Simulation summary

Q: What does DFT-HSE06 give for PtTe (P63/mmc) (remark: doubtful: it includes the strain energy of another functional's geometry)?
A: The heat of formation is -0.30 eV/atom.

Task: estimate the DFT-r2SCAN result for HfSi2O6 (C222).
Answer: D_calc 3.631 g cm⁻³, average distance from each atom to its closest neighbor 1.649 Å, lattice constant a 5.163 Å, lattice constant b 9.816 Å, unit cell dimension c 5.968 Å and Hf-site bond length averaged over the 4 nearest neighbours 1.929 Å

Task: estimate the SG4 result for PdAu8 (I4/mmm).
Answer: DOS within ~0.2 eV of EF 0.290 states/eV per atom

Task: estimate the BEEF-vdW result for Cu2NiSn3 (Cmmm).
Answer: V/N 19.4 A^3/atom

Q: What does DFT-r2SCAN give for PtNi6Au (P4/mmm)?
A: The net magnetic moment μ is 0.61 Bohr magnetons per atom.

Task: estimate the PET-OMat-S (machine-learned potential) result for TiNb2Ru4Al (R-3m).
Answer: incompressibility 213 GPa

Task: estimate the MS2 result for molybdenum (Fd-3m).
Answer: DOS within ~0.2 eV of EF 1.397 states/eV per atom

Task: estimate the MACE-MPA-0 (machine-learned potential) result for CoCu4Al7 (Cmm2).
Answer: V/N 14.2 A^3/atom

Task: estimate the DFT-PBEsol result for Ru2As3P (Pm).
Answer: heat of formation -0.48 eV/atom

Task: estimate the HSE06+BSE result for Li3BiO4 (P2/c).
Answer: ground-state direct-exciton binding energy 0.835 eV and energy of the first bright exciton 2.752 eV

Q: What does TM give for Ti6Sc2N (P-3m1)?
A: The calculated band gap Eg is 0.00 eV.

Task: estimate the SevenNet-0 (machine-learned potential) result for La2AgSb2O (C2/m).
Answer: V/N 26.3 A^3/atom